Simulation summary

According to r2SCAN+rVV10, the reaction Si-C + HF → Si-F + H-C of one molecule with one Si-C bond in amorphous SiOCN with 11% H (modelled as Si40O40N18C10H14) (at one 1.88 Å bond picked as typical, with the attacked Si bonded to 2 O, 1 N and 1 C, and the leaving C to 2 H and 2 Si at angles of 106°, 106° and 129° to the bond, with the molecule beside it, before it reacts) (remark: the glass is a bond-switching model) has a distance from the attacked Si to the leaving C of 1.88 Å, a distance from the attacked Si to the molecule's F of 3.24 Å, a distance from the molecule's F to the transferred H of 0.96 Å and a distance from the leaving C to the transferred H of 3.78 Å. According to r2SCAN+rVV10, the reaction Si-CH3 + H2O → Si-OH + CH4 of one molecule with one Si-CH3 bond in porous organosilicate glass (SiCOH) with two methyl groups to three Si (modelled as Si27C18O45H54) (at one 1.84 Å bond picked for a low product, with the attacked Si bonded to 3 O and 1 C, and the leaving C to 3 H and 1 Si at angles of 110°, 111° and 111° to the bond, with the molecule beside it, before it reacts) (remark: the glass is a bond-switching model) has a distance from the attacked Si to the leaving C of 1.84 Å, a distance from the attacked Si to the molecule's O of 3.30 Å, a distance from the molecule's O to the transferred H of 0.97 Å and a distance from the leaving C to the transferred H of 3.40 Å. According to r2SCAN+rVV10, the reaction Si-C + H2 → Si-H + H-C of one molecule with one Si-C bond in hydrogenated amorphous silicon carbonitride (a-SiCN:H, 39 at.% H, Si₃₆N₂₂C₂₈H₅₄ cell) (at one 1.92 Å bond picked for a low transition state, with the attacked Si bonded to 2 N and 2 C, and the leaving C to 1 H and 3 Si at angles of 93°, 102° and 146° to the bond, with the molecule beside it, before it reacts) (remark: the glass is a bond-switching model) has a distance from the attacked Si to the leaving C of 1.92 Å, a distance from the attacked Si to the molecule's attacking H of 3.61 Å, a distance from the molecule's attacking H to the transferred H of 0.75 Å and a distance from the leaving C to the transferred H of 3.67 Å. According to r2SCAN+rVV10, the reaction Si-C + HF → Si-F + H-C of one molecule with one Si-C bond in hydrogenated amorphous silicon-carbon alloy (a-SiC:H) with 42 at.% H (model composition Si₄₀C₄₄H₆₀) (at one 1.9 Å bond picked for a low transition state, with the attacked Si bonded to 4 C, and the leaving C to 4 Si at angles of 84°, 104° and 136° to the bond, with the molecule beside it, before it reacts) (remark: the glass is a bond-switching model) has a distance from the attacked Si to the leaving C of 1.90 Å, a distance from the attacked Si to the molecule's F of 3.37 Å, a distance from the molecule's F to the transferred H of 0.96 Å and a distance from the leaving C to the transferred H of 4.33 Å.